Computed values

formula & system & method & remark & result \\
\hline
Nb monomer on W(211) & - & r²SCAN+rVV10 & this method missed its lab check on metal adatoms; the program warned about an electronic state; the slab's magnetism may be an artefact & atomic adsorption energy with respect to the isolated atom (negative means binding) -6.913 eV \\
the reaction TiCl4* → TiCl3* + Cl* on Al-terminated Al3Ti(110) precovered with 17.1 H per nm² & 1.4 nm² cell & harmonic transition-state theory on RPBE//rev-vdW-DF2 & an adsorbed state may be short-lived; the search may have missed a lower arrangement of the layer; may be too fast, as any rise to the separated fragments isn't counted & log₁₀ of the forward rate constant k_f (s⁻¹) at 200 °C 9.4; log₁₀ of the forward rate constant k_f (s⁻¹) at 300 °C 9.9; log₁₀ of the forward rate constant k_f (s⁻¹) at 400 °C 10.2 \\
β-Si3N4(0001) with 6.0 OH and 6.0 NH per nm² & B atom (bonded to 3 F, and to O of the surface) of intact adsorbed BF3, coverage 0.67 per nm² & r²SCAN+rVV10 & the surface is metastable, as it has a lower form; a bond of the surface opens & shortest B–F bond 1.36 angstrom; maximum B–F bond length 1.43 angstrom; r(B_ads–O_surf) 1.49 angstrom; z − z(top heavy atom of the adsorbate-free surface) 1.0 angstrom \\
Sc-doped rock-salt MgO (2 Sc replacing Mg, 1 Mg vacancy, 16 formula units) & lowest arrangement found, stress-free, space group Fmm2, pseudocubic axes a ≤ b ≤ c & r²SCAN+rVV10 & this method missed its lab check & frequency of the a-polarised soft phonon 344 1/cm; soft-mode wavenumber along b 344 1/cm; soft-mode frequency ω_s in the c direction 334 1/cm; fractional soft-mode contribution to ε_ion along a 0.11; relative contribution of the soft mode to the lattice dielectric constant along b 0.11; soft-mode fraction of the ionic dielectric constant along c 0.11 \\